Simulation summary

Formula  Space group  Functional  ΔE<sub>mix</sub> vs. I4/m Ni<sub>4</sub>Al and I4/m Pt<sub>4</sub>Al [meV/atom]
Ni2Pt2Al  C2/m  RPA@r²SCAN  -110.3
NiPt<sub>3</sub>Al  Cm  RPA@r²SCAN  -77.72